Simulation summary

Task: estimate the r2SCAN result for Sc2Hf2N3 (space group C2/m, monoclinic).
Answer: density 8.77 g/cm^3, energy above the lowest-energy combination of other phases 61 meV/atom and N(EF) 0.28 per eV per atom

Q: What does r2SCAN give for Zr3WN6 (space group Cmc21)?
A: The density is 7.19 g/cm^3, the energy above the lowest-energy combination of other phases is -11 meV/atom and the cohesive energy of the solid is 6.79 eV atom⁻¹.

When B2O3 (P3121) is measured, the density is 2.56 g/cm³ (B2O3-I (hexagonal)).
Task: estimate the r2SCAN+U result for boron trioxide-I.
Answer: density 2.52 g/cm^3 and energy above the lowest-energy combination of other phases -1284 meV/atom

Q: What does r2SCAN give for Hf2MnAl3 (space group R-3m, rhombohedral)?
A: The density is 8.06 g/cm^3, the energy above the lowest-energy combination of other phases is 8 meV/atom, the cohesive energy of the solid is 4.94 eV atom⁻¹ and the N(EF) is 0.67 per eV per atom.

Q: What does r2SCAN+rVV10 give for Zn2In2S5 (space group R3m, rhombohedral)?
A: The density is 4.41 g/cm^3, the energy above the lowest-energy combination of other phases is 86 meV/atom and the cohesive energy of the solid is 3.45 eV atom⁻¹.

Q: What does r2SCAN+rVV10 give for Ag2HgGeSe4 (space group I-42m, tetragonal)?
A: The density is 6.40 g/cm^3, the energy above the lowest-energy combination of other phases is 23 meV/atom and the cohesive energy of the solid is 2.96 eV atom⁻¹.

Task: estimate the r2SCAN result for Ba7Pt5 (space group C2/m).
Answer: density 7.55 g/cm^3, energy above the lowest-energy combination of other phases 35 meV/atom, cohesive energy of the solid 4.33 eV atom⁻¹ and N(EF) 0.49 per eV per atom

Task: estimate the rev-vdW-DF2 result for Ta3Te2 (space group I4/mmm).
Answer: density 11.86 g/cm^3, energy above the lowest-energy combination of other phases 4 meV/atom and N(EF) 0.50 per eV per atom

Q: What does r2SCAN give for Na4SnO3 (space group Cc, monoclinic)?
A: The density is 3.25 g/cm^3, the energy above the lowest-energy combination of other phases is -35 meV/atom and the cohesive energy of the solid is 3.55 eV atom⁻¹.

Task: estimate the r2SCAN result for ZrAl3-type Pd3In (space group I4/mmm).
Answer: density 11.26 g/cm^3, energy above the lowest-energy combination of other phases -23 meV/atom, cohesive energy of the solid 4.17 eV atom⁻¹ and N(EF) 0.19 per eV per atom

Q: What does r2SCAN give for CaCu2Si (space group P21/c, monoclinic)?
A: The density is 4.90 g/cm^3, the energy above the lowest-energy combination of other phases is 34 meV/atom, the cohesive energy of the solid is 3.95 eV atom⁻¹ and the N(EF) is 0.21 per eV per atom.

Task: estimate the r2SCAN+U result for Mn5V4O12 (space group C2/c, monoclinic).
Answer: density 4.70 g/cm^3 and energy above the lowest-energy combination of other phases 13 meV/atom

Q: What does r2SCAN+rVV10 give for CaInP (space group P4/nmm, tetragonal)?
A: The density is 4.05 g/cm^3, the energy above the lowest-energy combination of other phases is 45 meV/atom, the cohesive energy of the solid is 3.68 eV atom⁻¹ and the N(EF) is 0.25 per eV per atom.

Q: What does r2SCAN give for FeNb3Se6 (space group P6322, hexagonal)?
A: The density is 6.59 g/cm^3, the energy above the lowest-energy combination of other phases is 5 meV/atom, the cohesive energy of the solid is 4.84 eV atom⁻¹ and the N(EF) is 0.49 per eV per atom.

Task: estimate the r2SCAN result for Mn2CrI4Br2 (space group C2/m, monoclinic).
Answer: density 4.56 g/cm^3, energy above the lowest-energy combination of other phases 15 meV/atom and cohesive energy of the solid 2.84 eV atom⁻¹

Q: What does r2SCAN give for GdIr (space group Cmcm, orthorhombic)?
A: The density is 13.25 g/cm^3, the energy above the lowest-energy combination of other phases is 46 meV/atom, the cohesive energy of the solid is 6.32 eV atom⁻¹ and the N(EF) is 0.21 per eV per atom.

Q: What does r2SCAN+U give for NaCaMgFeSi4O12 (space group C2)?
A: The density is 3.42 g/cm^3 and the energy above the lowest-energy combination of other phases is 0 meV/atom.

Q: What does r2SCANh give for double perovskite Sr2DyTaO6?
A: The density is 7.29 g/cm^3 and the energy above the lowest-energy combination of other phases is -45 meV/atom.

Q: What does r2SCAN+rVV10 give for TeSe2 (space group P-3m1, trigonal)?
A: The density is 5.76 g/cm^3 and the cohesive energy of the solid is 2.64 eV atom⁻¹.

Q: What does r2SCAN give for Ca2Pd2Cu (space group Immm, orthorhombic)?
A: The density is 5.77 g/cm^3, the energy above the lowest-energy combination of other phases is -11 meV/atom, the cohesive energy of the solid is 3.83 eV atom⁻¹ and the N(EF) is 0.31 per eV per atom.

When Gd2SiO5 (P21/c) is measured, the density is 6.71 g/cm³.
Q: What does r2SCAN give for GSO (gadolinium oxyorthosilicate)?
A: The density is 6.77 g/cm^3, the energy above the lowest-energy combination of other phases is -39 meV/atom and the cohesive energy of the solid is 6.93 eV atom⁻¹.

Task: estimate the r2SCAN result for Ag2CdSnSe2S2 (space group C2, monoclinic).
Answer: density 5.29 g/cm^3, energy above the lowest-energy combination of other phases -1 meV/atom and cohesive energy of the solid 3.07 eV atom⁻¹

Task: estimate the r2SCAN result for Na2Au2Sn (space group C2/c, monoclinic).
Answer: density 7.89 g/cm^3, energy above the lowest-energy combination of other phases 11 meV/atom, cohesive energy of the solid 2.80 eV atom⁻¹ and N(EF) 0.28 per eV per atom

Q: What does r2SCAN give for Pr2Co15Al2 (space group R-3m)?
A: The density is 8.02 g/cm^3, the energy above the lowest-energy combination of other phases is 61 meV/atom and the N(EF) is 0.67 per eV per atom.